Computed values

## theta-Al2O3 (space group C2/m), vacancy of Al next to a vacancy of O, charge +1, spin 1, on the Al site with 4 O at a mean 1.77 Å and the O site with 3 Al at a mean 1.83 Å, about C1 symmetry, nucleus: Al with 6 O at 1.82 to 1.95 Å, part of the defect, 3.57 Å from the atom with the most spin
HSE06 results
remark: the isotropic part lacks core polarization
²⁷Al isotropic hyperfine coupling constant: -12.5 MHz
axial part b of the aluminum-27 hyperfine interaction (A∥ = A_iso + 2b): 0.37 MHz